Calculated properties

Formula & Symmetry & System & Method & Remark & Result \\
\hline
thortveitite-type indium disilicate & - & point defect Cu_i & r²SCAN, against HSE06's band edges & - & defect's deepest level, from the nearer band edge 1.80 eV \\
(110) cubic barium cerate surface & Pm-3m, no. 221 & - & r²SCAN+rVV10 & - & ionization potential 5.15 eV \\
orthorhombic Ca1 Mg1 P2 Sr1 & Cmc21, no. 36 & point defect La_Ca & a hydrogen-like model (on r²SCAN's band mass) & a hydrogen-like estimate & defect's donor level, below the conduction-band bottom 0.02 eV; defect's deepest level, from the nearer band edge 0.02 eV \\
orthorhombic ordered Hg0.25Zn0.75S & Pmn21, no. 31 & point defect P_S & r²SCAN, against HSE06's band edges & - & defect's donor level, below the conduction-band bottom 1.96 eV; defect's acceptor level, above the valence-band top 0.66 eV; defect's deepest level, from the nearer band edge 0.66 eV \\
orthorhombic Ga2 Ge1 Mg1 N4 & Pmn21, no. 31 & - & HSE06 hybrid DFT & - & least vertical distance from the electrons' band to the next, near its edge, in HSE06, up to 5 eV 2.31 eV \\
triclinic As12 Au1 Ge8 P4 Zn7 & P1, no. 1 & - & r2SCAN meta-GGA & - & shear modulus 37 GPa; Young's modulus 96 GPa \\
orthorhombic Ge3 Nd2 Rh1 & Pmm2, no. 25 & - & r2SCAN meta-GGA & - & mean energy of a set of vacancies 1.24 eV \\
(201) orthorhombic Mg2 Pd5 Sn1 surface & Pbam, no. 55 & - & r2SCAN meta-GGA & - & work function 4.46 eV \\
orthorhombic Hg1 Se1 Te2 Zn2 & Cmc21, no. 36 & - & HSE06 hybrid DFT & - & computed band gap 1.42 eV \\
cubic Co7 Mn1 Si16 & Fm-3m, no. 225 & treated as non-magnetic & r2SCAN meta-GGA & - & formation energy -0.33 eV/atom \\
(031) orthorhombic ordered In0.5Ga0.5O surface & Ima2, no. 46 & - & r2SCAN meta-GGA & perhaps lowered by a distortion & surface energy 0.53 J/m2 \\
Ca4P2O & I4/mmm & - & r²SCAN+rVV10 & - & density 2.64 g/cm³; cohesive energy 4.62 eV/atom \\
Ca7AuNb8F48 & P-1 & - & HSE06 hybrid DFT & - & computed band gap 0.00 eV \\
monoclinic Ge1 Pt1 Sr2 & P21/m, no. 11 & - & r²SCAN+rVV10 & - & volume 28.0 Å³/atom \\
rhombohedral Ba12 O48 Pb1 Sr4 Ti15 & R3m, no. 160 & - & r²SCANh & - & volume 12.8 Å³/atom \\
monoclinic Ca3 La4 O9 & Cc, no. 9 & - & DD-RSH-CAM with spin-orbit coupling & - & computed band gap 6.55 eV \\
Nb3Be2B4 & C2/m & (40-1) surface & r2SCAN meta-GGA & - & work function 4.52 eV \\
orthorhombic Ca2 O4 Zr1 & Pbam, no. 55 & - & HSE06 hybrid DFT & - & magnetic moment 0.00 μB/atom \\
monoclinic Sb2 Sn4 Zr3 & C2, no. 5 & - & r2SCAN meta-GGA & - & density 8.03 g/cm³; energy above competing phases 20 meV/atom; cohesive energy 4.38 eV/atom; states at Fermi level 0.33 per eV per atom \\
triclinic O40 Pb24 Sn1 Ti7 & P1, no. 1 & - & r²SCANh & - & magnetic moment 0.00 μB/atom \\
tetragonal Ge1 P4 Si1 Zn2 & I-4, no. 82 & - & HSE06 hybrid DFT & - & computed least direct gap 2.05 eV \\
MoCr11Si24 & F222 & - & r²SCANh & - & formation energy -0.16 eV/atom \\
orthorhombic Ba1 Lu2 O4 & Pnma, no. 62 & - & r2SCAN meta-GGA & - & volume 14.8 Å³/atom \\
Mo2Zn9Ga3 & P-3m1 & (10-10) surface & r2SCAN meta-GGA & - & surface energy 1.38 J/m2 \\